Computed values

DFT (LDA) predicts that MgCdCu2O4 (Cmmm, orthorhombic) (remark: doubtful: it includes the strain energy of another functional's geometry) has an energy of mixing ΔE_mix (reference states: MgCd3O4 and MgCu3O4, both in space group Cmmm) of 28.37 meV atom⁻¹.

SevenNet-0 (machine-learned potential) predicts that MgCd2CuO4 (Cmmm, orthorhombic) (remark: doubtful: the cell and its end members may not have kept one structure) has an energy of mixing ΔE_mix (reference states: MgCd3O4 and MgCu3O4, both in space group Cmmm) of 43.64 meV atom⁻¹.